First-principles data

| crystal | case | theory | remark | electron affinity (EA) [eV] |
|---|---|---|---|---|
| WMoSe4 | two-dimensional (2D) nanosheet | RPBE | - | 3.49 |
| BiCl3 | sheet, -0.8% uniaxial strain in its plane, at right angles to a shortest lattice vector | DFT (PBE) | - | 4.42 |
| NaNbCl6 | two-dimensional (2D) nanosheet, under an in-plane biaxial strain of -1.5% | r2SCAN+D3(BJ)-ATM | - | 5.35 |
| BiSbTe3 | two-dimensional (2D) nanosheet | PBE+D3 | - | 4.30 |
| GeSb2STe3 | two-dimensional (2D) nanosheet | hybrid DFT (HSE06) | doubtful | 4.72 |
| Ge2MoCrTe6 | sheet | DFT (PBE) | - | 4.80 |
| InGaSSe | sheet, -1% biaxial strain in its plane | DFT (PBEsol) | doubtful | 4.32 |
| SnO | sheet | PW91 | - | 2.44 |
| SnSb2Se2Te2 | sheet | DFT-LDA | doubtful | 4.65 |
| ScTeCl | two-dimensional (2D) nanosheet, uniaxial strain of -1% parallel to the shortest primitive vector | DFT-LDA | - | 5.09 |
| GeSb2Se4 | two-dimensional (2D) nanosheet | MS2 | doubtful | 4.72 |
| ZrSnS4 | two-dimensional (2D) nanosheet | DFT (PBE) | - | 6.28 |